We ran hybrid DFT (HSE06) on WPd3 (I4/mmm) (remark: without LO-TO splitting) and found that its maximum zone-center phonon frequency (no LO-TO splitting) is 233 1/cm.
When GaLaSe2 (No. 4) (+3% biaxial strain in the (001) plane, other dimensions held) is calculated with DFT (r2SCAN) (remark: without LO-TO splitting), the maximum zone-center phonon frequency (no LO-TO splitting) is 212 1/cm.
We ran DFT (r2SCAN) on ClCuK2 (No. 63) (on the lattice of K2CuBr) (remark: doubtful: a control may not isolate what it is meant to, or may not be quite as described; without LO-TO splitting) and found that its maximum zone-center phonon frequency (no LO-TO splitting) is 221 1/cm.
We ran DFT (PBEsol) on CaNiZnSi2 (I-4m2) (remark: without LO-TO splitting) and found that its maximum zone-center phonon frequency (no LO-TO splitting) is 415 1/cm.
When In2S (Cmcm) (-3% biaxial strain in the (001) plane) is calculated with PET-OMat-S (machine-learned potential) (remark: without LO-TO splitting), the maximum zone-center phonon frequency (no LO-TO splitting) is 165 1/cm.
We ran SevenNet-0 (machine-learned potential) on manganese gallium sulfide (No. 82) (+1.5% biaxial strain in the (001) plane) (remark: without LO-TO splitting) and found that its maximum zone-center phonon frequency (no LO-TO splitting) is 315 1/cm.
We ran DFT (r2SCAN) on CInLuTi2 (No. 123) (remark: without LO-TO splitting) and found that its maximum zone-center phonon frequency (no LO-TO splitting) is 599 1/cm.
When VNi5 (P-62m) is calculated with DFT (r2SCAN) (remark: without LO-TO splitting), the maximum zone-center phonon frequency (no LO-TO splitting) is 311 1/cm.
When PdTe2 (Pa-3) is calculated with DFT (PBEsol) (remark: without LO-TO splitting), the maximum zone-center phonon frequency (no LO-TO splitting) is 165 1/cm.
When manganese monogermanide (No. 198) (at 15 GPa) is calculated with DFT (PBEsol) (remark: without LO-TO splitting), the maximum zone-center phonon frequency (no LO-TO splitting) is 369 1/cm.
We ran DFT (PBEsol) on Ta2V3 (Fmmm) (at 8 GPa) (remark: without LO-TO splitting) and found that its maximum zone-center phonon frequency (no LO-TO splitting) is 269 1/cm.
When AlGa3Sb4 (No. 25) is calculated with DFT (r2SCAN) (remark: without LO-TO splitting), the maximum zone-center phonon frequency (no LO-TO splitting) is 322 1/cm.